First-principles data

Ba2Au3In4Ga (space group P-4m2, no. 115), biaxial ε_∥ = -0.5%, (100) plane | r2SCAN | volume 26.2 Å³/atom
Sn5C4O (space group Immm, no. 71), biaxial ε_∥ = -3%, (001) plane | r2SCAN | volume 13.3 Å³/atom
C10H7Sb3 (space group P-1, no. 2) | HSE06+D3 | volume 16.2 Å³/atom
TiSi4C5 (space group R3m, no. 160), [1-100] axis strained uniaxially by +2% | GFN1-xTB (tight binding) | volume 11.4 Å³/atom